{"formula": "Ba2Mg6Si2Ge", "sg": "#44", "xc": "GGA-PBEsol", "DOS near E_F (about ±0.4 eV) [states/eV per atom]": 0.401, "ΔE vs. Amm2 order [meV atom⁻¹]": 0.058}
{"formula": "Ti2Mo8AlNi", "sg": "P-1", "xc": "HISS+SOC", "DOS near E_F (about ±0.4 eV) [states/eV per atom]": 0.649}
{"formula": "C12H16Cl2AuN4O2", "sg": "P-1", "case": "-0.8% biaxial strain in the (001) plane", "xc": "GAM", "remark": "doubtful: the average over energy may be far from the value at the Fermi level itself, and can even change the other way", "DOS near E_F (about ±0.4 eV) [states/eV per atom]": 0.074}
{"formula": "MgLaPtIn3", "sg": "#51", "case": "-3% biaxial strain in the (001) plane", "xc": "GGA-PBEsol", "DOS near E_F (about ±0.4 eV) [states/eV per atom]": 0.360, "elastic strain energy [meV atom⁻¹]": 22.03, "average in-plane stress (tensile positive) [GPa]": -5.349}